DFT results

r2SCAN+rVV10 predicts that sulfur-site bromine in hexagonal WMoS₂Te₂ (P6̄m2, #187) (at a (0001) biaxial strain of -1.6% (ordered structure's axes), site fraction 1/8) has a substitution energy of 1.09 eV.
PET-MAD-S 1.6 (machine-learned potential) predicts that Sn substituting for Ge (site 6 of 6) in Ge3Si2 (Cm) (1 in 18) has a substitution energy of 0.50 eV.
PBE+D3(BJ) gives gallium-site cadmium (site 2 of 2) in triclinic In₂GaSe₃ (P1, #1) (1/6 substitution) a substitution energy of 0.85 eV.
rev-vdW-DF2 predicts that Al substituting for Zn (site 1 of 2) in Pb2ZnO3 (P4mm) (1 in 4) has a substitution energy of -1.75 eV.
SevenNet-l3i5 (machine-learned potential) predicts that Ge substituting for As in LiBeAs (P4/nmm) (1 in 8) has a substitution energy of 0.93 eV.
GGA-PBEsol gives silicon-site bismuth in tetragonal HfNi₂Si₂ (I4/mmm, #139) (1/10 substitution) a substitution energy of 3.37 eV.
PET-MAD-S 1.6+D3(BJ) (machine-learned potential) gives hafnium-site zirconium in trigonal HfSnS₄ (P3m1, #156) (1/4 substitution) a substitution energy of 0.01 eV.
GGA-PBEsol gives In substituting for Sn (next to 3 Ge and 1 Si) in Sn2SiGe3 (P3m1) (1 in 8) a substitution energy of 0.34 eV.